Computed values

Compound	Symmetry	System	Method	Remark	Result
KSe4Sn2	Cm	-	r²SCAN+D3(BJ)	-	calculated band gap 1.61 eV
Pt4S2Se3Te3	Pm	I substituting for Te (I_Te) (site 2 of 3), 8.33% I doping	r²SCAN+D3(BJ)	-	lattice parameter a 5.242 Å; b 3.811 Å; c-axis length 13.16 Å; average nearest-neighbor distance at the 3-coordinate dopant site 2.732 Å; volumetric strain based on volume per atom 1.227 %
Si6C5Ge	P-4m2	neutral C vacancy (site 3 of 3), 48-atom cell	OFR2	doubtful: the cell's symmetry or starting geometry may have kept it from a lower structure	density of electronic states g(E) within roughly 0.4 eV on either side of the Fermi level 0.163 states/eV per atom
Ca2Ir2Ni	Immm	(100) surface, 8.7 Å film	r²SCAN	-	average nearest-neighbour interatomic distance 2.637 Å; slab thickness d between the centres of the outermost atoms 6.936 Å; closest atom–atom distance 2.396 Å
AsAuCa	P6_3mc	neutral Au vacancy (V_Au), 24 atoms/cell	HSE06	-	calculated E_LUMO − E_HOMO 0.000 eV
AuPSr	-	slab cut parallel to the (100) plane, slab thickness of about 8 Å, indexed in the ordered cell, Au atoms nearest the surface replaced with Hg	PBEsol	-	density of electronic states g(E) within roughly 0.2 eV on either side of the Fermi level 0.481 states/eV per atom
Cu3Au-type MnPt3	-	Co substituting for Mn (Co_Mn), 1 out of 8	PBEsol	-	spin polarization ratio near the Fermi energy 12.03 %; total magnetization of the cell 32.67 Bohr magnetons; largest atomic spin magnetic moment 3.790 Bohr magnetons
C3Hf8N4	C2/m	Si substituting for C (Si_C) (site 1 of 2), 1 out of 6	PBEsol	-	density of electronic states g(E) within roughly 0.4 eV on either side of the Fermi level 0.258 states/eV per atom